Calculated properties

When tetragonal InAl2BN4 in P-42m, #111 (at 5 GPa) is calculated with r²SCAN, the volume strain εV is -2.189 %. We ran r²SCAN on orthorhombic CuAl7 in Cmmm, #65 and found that its volume per atom is 15 Å^3/atom.